Simulation summary

compound & space group & system & theory & remark & result & observed \\
\hline
NiBi3 & Pnma & - & r2SCAN+rVV10 & - & crystal density 10.90 g/cm³; E$_{compound}$ − E$_{competing}$ phases 13 meV/atom; E$_{coh}$ 3.13 eV per atom; DOS at E$_{F}$ 0.46 per eV per atom & density 10.9 g/cm³ (single crystal, X-ray density, X-ray diffraction) \\
RaSeS & P4/mmm & (113) face & r2SCAN+rVV10 & - & γ$_{surf}$ 0.41 J/m² & - \\
InP doped with cadmium to a concentration of 1×10¹⁵ cm⁻³ at a strain of +0.6% & - & - & effective-mass theory with HSE06 parameters and dopant level & - & dopant ionization energy 39.5 meV & - \\
double perovskite HoNaCs$_{2}$Cl$_{6}$ & - & - & r2SCAN+rVV10 & - & volume per atom 29.8 Å³/atom & - \\
TbAl2C2H & R-3m & - & DFT (r2SCAN) & 4f levels left out & theoretical VBM–CBM gap 0.05 eV & - \\
Ba4Pd9Ag4H2 & R-3m & no spin & DFT (r2SCAN) & - & crystal density 8.36 g/cm³; E$_{coh}$ 3.66 eV per atom; DOS at E$_{F}$ 0.25 per eV per atom & - \\
dimer-reconstructed HO–Si(O)–O–Si–CH$_{3}$ surface & - & - & VASP (PBE, initial state) & - & 2p core-level shift (CLS) of the left silicon atom 0.76 eV; Si 2p core-level shift of the right atom 0.36 eV & - \\
phenacite-type lithium zinc vanadate & - & - & r2SCAN+U, scaled to measurement & - & Mn²⁺ luminescence energy from r2SCAN+U 2.25 eV & - \\
BaLu9 & P-6m2 & - & DFT (PBE) & - & magnetic moment per atom 0.03 μB per atom & - \\
Pd$_{2}$Ta & Immm & - & DFT (r2SCAN) & - & theoretical VBM–CBM gap 0.00 eV & - \\
Ta6CN2 & P-31m & - & DFT (r2SCAN) & - & volume per atom 13.4 Å³/atom & - \\
Pt$_{2}$Ba$_{2}$H & Immm & - & DFT (r2SCAN) & - & E$_{form}$ -0.68 eV per atom & - \\